At the r2SCAN+rVV10 level, substitutional K on the Sr site (K_{Sr}) (site 2 of 2) in CoFe2Sr3O9 (space group P-3m1) (1 in 9) shows a substitutional energy of 4.46 eV.
According to DFT-HSE06, substitutional P on the N site (P_{N}) in AgRhBa2N (space group P4/mmm) (1 in 6) has a substitutional energy of -0.68 eV.
At the r2SCAN+rVV10 level, substitutional Sn on the B site (Sn_{B}) in MnB2GeO6 (space group R-3) (1 in 8) shows a substitutional energy of 6.90 eV.
According to DFT-r2SCAN, substitutional Ir on the Ru site (Ir_{Ru}) in ZnRuZr2 (space group P4/mmm) (1 in 8) has a substitutional energy of -0.41 eV.
According to WC, substitutional Pb on the P site (Pb_{P}) in FePSe (space group P21/c) (1 in 12) (remark: doubtful: it includes the strain energy of another functional's geometry) has a substitutional energy of 2.62 eV.
At the MACE-MPA-0+D3(BJ) (machine-learned potential) level, Zn substituting for In (site 2 of 3) in In5GaN6 (space group P2) (1 in 10) shows a substitutional energy of 0.44 eV.
According to DFT-HSE06, substitutional C on the N site (C_{N}) in Zr6Hf3N (space group Cmc21) (1 in 4) (remark: doubtful: it includes the strain energy of another functional's geometry) has a substitutional energy of 2.12 eV.
According to MS-PBEl, substitutional Si on the Sb site (Si_{Sb}) (next to 4 In) in Ga3In3As4Sb2 (space group Pmm2) (1 in 4) (remark: doubtful: it includes the strain energy of another functional's geometry) has a substitutional energy of 0.96 eV.
According to r2SCAN+rVV10, substitutional W on the Ru site (W_{Ru}) (next to 2 Al, 2 Rh, 4 Ru and 6 Ti) in Al2RhRu3Ti2 (space group Pmm2) (1 in 12) (remark: doubtful: it includes the strain energy of another functional's geometry) has a substitutional energy of 2.63 eV.
At the DFT-PBEsol level, substitutional Tl on the Cd site (Tl_{Cd}) in CdMg2Se2Te (space group Cm) (1 in 6) shows a substitutional energy of 1.15 eV.
At the MS-PBEl level, substitutional As on the N site (As_{N}) (site 4 of 4) in Al3GaN4 (space group Cc) (1 in 16) (remark: doubtful: it includes the strain energy of another functional's geometry) shows a substitutional energy of 4.88 eV.
According to DFT-HSE06, substitutional Au on the Ag site (Au_{Ag}) in Al9Ag2Ti (space group P4/mmm) (1 in 8) has a substitutional energy of -0.81 eV.